electron-impact cracking of SiHF gas to SiH⁺ + F + 2e⁻ by r²SCAN-D4//ωB97X-D3(BJ) (remark: not checked against measurements) → thermochemical threshold energy at 0 K 14.26 eV
bare RuAl(110), N atom (bonded to 2 C and Zr, and to Ru of the surface; one of 2 alike) of intact adsorbed Zr(NMe2)4, coverage 1.00 per nm² by RPBE ΔSCF on r²SCAN+rVV10 geometries (remark: not checked against measurements) → core-level N 1s binding-energy shift (relative to N bonded to 2 C and Zr in gaseous Zr(NMe2)4, after adding the adsorbate-free surface's work function) 0.28 eV
yttrium-doped ZrO2 in the polar Pca2_1 phase, Y on 6.25% of cation sites with compensating V_O on 1.56% of O sites, (001)-oriented film at -3% biaxial strain, single Zr30Y2O63 special quasirandom structure by r²SCAN+rVV10 (remark: not checked against measurements) → lattice constant a 5.122 Å, lattice constant b 4.924 Å, lattice constant c 5.220 Å
AlMe2Cl on the (111) face of bare Cu, molecularly adsorbed at 1.14 per nm² by r²SCAN+rVV10 → net Bader charge on the adsorbate 0.05 e, work function change on adsorption -0.08 eV
N2 adsorbed on Ru(0001) precovered with 7.9 CO per nm², 1.02 nm² cell by rev-vdW-DF2 → net Bader charge on the adsorbate -0.12 e, work function change on adsorption 0.29 eV, highest harmonic wavenumber of the adsorbate 2193 cm-1
bare W(110) surface, reaction HfCp(NMe2)3 → Hf(C5H5)(NMe2)2* + NMe2* (HfCp(NMe2)3 = (cyclopentadienyl)tris(dimethylamido)hafnium) at a full inhibitor layer of 1-hexyne (bound by BuCCH → C6H9* + ½ H2; 5.4 per nm²), less one molecule per cell,, 1.48 nm² supercell, gas pressure 10 Pa by transition-state theory on rev-vdW-DF2//r²SCAN+rVV10 (remark: not checked against measurements; from a constrained structure, not a true saddle; with estimated vibrations) → log10 of the rate constant of the reaction from the adsorbed state in s⁻¹ (250 °C) -50.5
Σ33 (714)[11-2] symmetric tilt grain boundary in bcc Nb by DFT (r2SCAN) → shortest Nb-Nb distance 2.49 Å
α-quartz SiO2 (space group P3_221, No. 154), interstitial F diffusion, path: the lowest for long-range travel along one line, charge -1 by DFT (r2SCAN) (remark: a rival form or path lies close; not checked against measurements) → migration barrier at a hydrostatic volume change of -1.5% 0.230 eV, migration barrier at a hydrostatic volume change of +1.5% 0.267 eV, migration barrier at -2% biaxial strain in the (001) plane 0.169 eV, migration barrier at -1% strain under uniaxial stress along [100] in the most favourable orientation 0.229 eV, migration barrier at +1% strain under uniaxial stress along [100] in the most favourable orientation 0.293 eV
Pr-doped tetragonal (P42/nmc) HfO2 with Pr on 12.5% of cation sites and compensating vacancies on 3.12% of O sites, σ = 0, single SQS configuration, Hf28Pr4O62 by r²SCAN+rVV10 (remark: the tetragonal cell is distorted, and is tetragonal only on average) → volume per cation site 33.94 Å³
InGaZnO4 (amorphous, low density, 5.24 g/cm³), Zn atom (bonded to 4 O; 3.60 Å from the defect) at interstitial H (charge +1; as a hydroxyl; nearest metals Zn at 2.4 Å, In at 2.5 Å, In at 2.7 Å, In at 2.7 Å and Zn at 3.6 Å) by HSE06 on r²SCAN geometries (remark: such values missed their lab check; a learned potential made the glass) → quadrupole coupling C_Q of ⁶⁷Zn -23.1 MHz
Cl + Co system (two neutral atoms in free space), lowest electronic state identified by scalar-relativistic r²SCAN → highest occupied orbital energy (1.8 Å apart) -4.74 eV
acac-release step SiH2OC(CH3)(CHC(CH3)(O))* ⟶ acac* + SiH2* at the Ni(111) surface, acac: acetylacetonate by harmonic transition-state theory on rev-vdW-DF2 (remark: this method missed its lab check on barriers; the saddle has no imaginary mode on a rigid slab) → log10 of the forward rate constant in s⁻¹ (200 °C) 6.7, log10 of the forward rate constant in s⁻¹ (300 °C) 7.8, log10 of the forward rate constant in s⁻¹ (400 °C) 8.6, log10 of the backward rate constant in s⁻¹ (300 °C, per site at unit coverages) 10.2
β-Ga2O3 (space group C2/m, No. 12), N at an interstitial site, charge +2, spin 1/2, about C1 symmetry, nucleus: Ga with 6 O at 1.91 to 2.17 Å, 3.28 Å from the atom with the most spin by DD-PBE0 on HSE06 geometries → quadrupole coupling eQVzz/h of ⁶⁹Ga 24.3 MHz, net spin on the atom (in its Voronoi cell) 0.007 electrons
elementary step *CH2CHC → *CHCHC + *H on the Ni/Si-terminated (010) facet of NiSi in the cell setting with b < a < c by optB88-vdW//rev-vdW-DF2 (remark: the same calculation in rev-vdW-DF2 missed its lab check) → activation barrier from the adsorbed reactant 1.36 eV
the fcc Al(111) / 7 atomic planes of N-terminated rock-salt TaN(111) / fcc Al(111) junction, listed from the bottom up, matched at 16:13:16 surface cells, strained by up to 0.5%, each crystal's close-packed rows turned from the last one's by 14° then 14°, the two leads aligned by r²SCAN + Landauer transport (remark: this method missed its lab check on sharp joins of pure metals; an idealized interface) → specific resistance 9.05 fΩ m², mean electron reflection probability 92.7 %, Landauer conductance per area 0.1025 ×10¹⁵ S/m²
clean monoclinic HfO2(001), ordered monolayer of the thiol C11H24OS (R-SH → RS* + H*, R = 11-hydroxyundecyl, H* on a surface anion), 3.79 molecules/nm², 1 per cell by optB88-vdW on rev-vdW-DF2 geometries (remark: this kind of calculation missed its lab check; such changes were mostly too negative) → change in work function on coating (the step in the vacuum level, with no band bending) -0.98 eV
SrNi3Ge2 (space group P6_3/mmc, No. 194) by DFT (r2SCAN) (remark: not checked against measurements) → ballistic conductance per area (across the (0001) plane) 0.138 ×10¹⁵ S/m², ballistic conductance per area (across the (10-10) plane) 0.717 ×10¹⁵ S/m², ballistic conductance per area (across the (11-20) plane) 0.698 ×10¹⁵ S/m², ballistic conductance per area (across the (10-11) plane) 0.698 ×10¹⁵ S/m², ballistic conductance per area (mean over all planes) 0.567 ×10¹⁵ S/m²
Si4O5N2 glass, reaction Si-O + NH3 → Si-NH2 + H-O of one molecule with one Si-O bond, at one 1.61 Å bond picked as typical, with the attacked Si bonded to 3 O and 1 N, and the leaving O to 2 Si at an angle of 149° to the bond, before the molecule comes by r²SCAN+rVV10 (remark: a learned potential made the glass) → Bader charge of the attacked Si 3.23 e, Bader charge of the leaving O -1.64 e
2H-WSe2, substitutional Ge impurity at the W site by r²SCAN+rVV10 (remark: this charge state isn't settled) → Bader charge of the Ge atom (defect charge 0) 0.78 e
reaction Ir(MeCp)(chd)* → Ir(chd)* + (MeCp)* on Ir(211), chd: 1,3-cyclohexadiene by harmonic transition-state theory on rev-vdW-DF2 (remark: this method missed its lab check on barriers) → log10 of the forward rate constant in s⁻¹ (200 °C) 3.9, log10 of the forward rate constant in s⁻¹ (300 °C) 5.5, log10 of the forward rate constant in s⁻¹ (400 °C) 6.6, log10 of the backward rate constant in s⁻¹ (300 °C, per site at unit coverages) -6.6, log10 of the reaction probability per collision from the gas (300 °C) 0.0
gas-phase reaction BCl2(OiPr) → BCl(OiPr) + Cl by a collision-limit estimate on ωB97M-V//PBE0-D3(BJ) (remark: not checked against measurements) → log10 of an upper bound on the high-pressure rate constant in s⁻¹ (200 °C) -39.0, log10 of an upper bound on the high-pressure rate constant in s⁻¹ (300 °C) -29.2, log10 of an upper bound on the high-pressure rate constant in s⁻¹ (400 °C) -22.3
Zr + Rh system (two neutral atoms in free space), head-on approach along the lowest potential curve found, at the stated c.m. energy by scalar-relativistic LDA (remark: not checked against measurements) → distance of closest approach (at 1000 eV) 0.673 Å, distance of closest approach (at 3000 eV) 0.4773 Å
Ge substituting for one Pt atom at a depth of 2.3 Å in Pt(111) by rev-vdW-DF2 → height of Ge above the clean surface's top atoms -2.07 Å, displacement of Ge from the lattice site 0.24 Å, distance from Ge to the nearest Pt 2.63 Å, Bader charge of Ge 0.83 e, largest displacement of a host atom 0.06 Å
polar orthorhombic (Pca21) Hf0.5Zr0.5O2 with Al on 6.25% of the cation sites, Y on 6.25% of the cation sites and compensating vacancies on 3.12% of the O sites, stress-free, one quasi-random Hf14Zr14Al2Y2O62 cell by hybrid DFT (HSE06) (remark: not checked against measurements) → lattice constant a 5.239 Å, lattice constant b 5.055 Å, lattice constant c 5.071 Å
BPSG (Si28B6P4O75 model, Si:B:P = 14:3:2), reaction B-O + HCl → B-Cl + H-O of one molecule with one B-O bond, lowest located in a site search for this bond type by rev-vdW-DF2 on r²SCAN+rVV10 geometries (remark: barely checked against measurements; the glass is a bond-switching model; probably about 0.2 eV too low, to judge by coupled cluster on molecules; the attacked bond doesn't fully break) → transition-state energy (relative to the free gas and the empty glass) 0.77 eV
bare TiO2 anatase (101), ligand transfer O* + Hacac → O-H* + acac*, which hands acac to a top Ti atom (originally bonded to 5 O), 1.55 nm² slab cell by r²SCAN+rVV10 (remark: not checked against measurements; a lower path may exist) → activation barrier (from the adsorbed state) 0.40 eV, transition-state energy (relative to the separated reactants) -0.93 eV, reverse barrier 0.60 eV, overall barrier (largest rise from any state to a later one) 0.40 eV
H-occupied O vacancy in amorphous In-Ga oxide with In:Ga = 1:2, site-averaged, N = 4, first shell 1 In + 3 Ga, EC − EF = 0, w.r.t. ½O2 and ½H2 by hybrid DFT (HSE06) (remark: a learned potential made the glass; not checked against measurements) → formation energy (charge +1) 3.76 eV
fluorinated (111) surface of bixbyite Y2O3 bearing 3.1 bridging fluorine atoms per square nanometer, etch step *YF2 + HCl(g) → *YF2-Cl + H (on 1 O) (HCl splitting its H-Cl bond), A_cell = 1.94 nm² by HSE06-D3(BJ)//r²SCAN+rVV10 → calculated gap of the thin slab with its surface states (before the step) 5.15 eV, highest occupied level of the slab (before the step, relative to vacuum) -6.79 eV, lowest unoccupied level of the slab (before the step, relative to vacuum) -1.63 eV, calculated gap of the thin slab with its surface states (with the products adsorbed) 5.17 eV
slab of Si0.5Ge0.5(100)-(2×1) with each dimer atom capped by a single H and HF subsequently added at an areal density of 1.6 nm⁻², recoil ejection of F from the surface, PKA: F with 1 F–Si bond to the surface, depth from topmost atom: 0.23 Å, E_PKA = 7.8 eV, direction: outward normal, cell: 1.22 nm², temperature: 0 K, one trajectory by r²SCAN molecular dynamics → greatest force pulling the F back 3.71 eV/Å, rise of the F at the greatest force 0.62 Å, angle of its flight from the normal (as the F comes clear) 26 degrees, kinetic energy of its lateral motion (as the F comes clear) 0.21 eV, kinetic energy of the slab (as the F comes clear) 0.38 eV, largest displacement in the slab (as the F comes clear) 0.74 Å
GaAs(110) slab, initially bare, with Cl surface coverage of 1.5 atoms per square nanometre, 1.35 nm² slab cell by r²SCAN+rVV10 → number of broken back bonds in the cell 0.0
a-Si3N4 surface model with 4.3 NH2 sites and 4.3 NH sites per nm², etch step (*N)2(*NH)Si(NH2) + H2O(g) → (*N)2(*NH)Si(OH) + NH3(g) (H2O replacing NH2), initial d(Si-N) = 1.71, 1.71, 1.81, 1.85 Å at the reacting Si, 1.71 Å bond broken, cell area 1.16 nm² by r²SCAN+rVV10 (remark: one patch of a glass that a learned potential made; one site of one small amorphous model; other bonds change too; the surface is metastable, as it has a lower form) → zero-point correction to the activation barrier (from the adsorbed state) -0.08 eV, zero-point correction to the transition-state energy (relative to the separated reactants) 0.03 eV
interstitial N at the coincidence interface of Al3Sc(111) with N-terminated TiN(111), area per solute 0.87 nm², supercell with 1:4 surface cells, rotation angle 0°, in-plane strains in TiN of -3.4% and -3.4% by DFT (PBEsol) (remark: the same calculation in r2SCAN missed its lab check; an idealized interface, with no sites tried inside the TiN; the conductor would break within itself first) → Rice-Wang change in the work of separation per solute atom (negative if embrittling) (solute on the Al3Sc fracture surface) -0.52 eV